DFT results

We ran ωB97X-D3(BJ) on gaseous GeMe3(NCO)⁺ (doublet, cation of: (isocyanato)trimethylgermane) and found that its widest C–Ge–N angle is 115 deg.